Calculated properties

DFT-LDA run on CdCu2Sc4Zn [R-3m] finished: density of states within about 0.2 eV of the Fermi level = 0.949 states/eV per atom
HSE06 hybrid DFT run on Ta2Re [I4/mmm], on the lattice of Ta2Cr finished: density of states within about 0.2 eV of the Fermi level = 0.262 states/eV per atom, mean Fermi velocity = 9.363 10⁵ m/s, shear modulus (Hill average) = 169.4 GPa, Young's modulus (Hill average) = 434.7 GPa, elastic constant C11 = 606.5 GPa, elastic constant C12 = 203.9 GPa
r2SCAN meta-GGA run on Al5MnNi2 [I4/mmm] finished: density of states within about 0.2 eV of the Fermi level = 0.258 states/eV per atom, spin polarisation near the Fermi level = -6.03 %, largest spin moment on one atom = 2.876 μB
DFT (PBEsol) run on Au8Mo [I4/mmm], using the MoIr8 cell parameters finished: density of states within about 0.2 eV of the Fermi level = 0.706 states/eV per atom, spin polarisation near the Fermi level = 6.52 %, largest spin moment on one atom = 0.674 μB
mTASK run on Y4N3 [R-3m], at 16 GPa (remark: doubtful: the average over energy may be far from the value at the Fermi level itself, and can even change the other way) finished: density of states within about 0.2 eV of the Fermi level = 0.221 states/eV per atom
DFT-LDA run on trizinc diantimonide [C2/m], +1.2% biaxial strain parallel to (010) (remark: doubtful: the average over energy may be far from the value at the Fermi level itself, and can even change the other way) finished: density of states within about 0.2 eV of the Fermi level = 0.029 states/eV per atom
HSE06 hybrid DFT run on B3CHf4 [Pm-3m] finished: density of states within about 0.2 eV of the Fermi level = 0.352 states/eV per atom
DFT (PBEsol) run on CsNbCl3 [P63/mmc] (remark: doubtful: a missing or small moment may come from starting with too little spin, or none) finished: density of states within about 0.2 eV of the Fermi level = 0.390 states/eV per atom
MVS run on BaCuLuNiO5 [P4mm] finished: density of states within about 0.2 eV of the Fermi level = 0.409 states/eV per atom
rev-vdW-DF2 run on HfTiBr6 [P-31m], +4.5% biaxial strain in the (11-20) plane finished: density of states within about 0.2 eV of the Fermi level = 0.651 states/eV per atom, spin polarisation near the Fermi level = 78.71 %
MS2 run on C2HfN2Ti3 [Pmmm], -0.5% biaxial strain parallel to (001) finished: density of states within about 0.2 eV of the Fermi level = 0.265 states/eV per atom
r2SCAN meta-GGA run on FePdNi4 [C2/m] finished: density of states within about 0.2 eV of the Fermi level = 0.726 states/eV per atom, spin polarisation near the Fermi level = -62.65 %, largest spin moment on one atom = 3.145 μB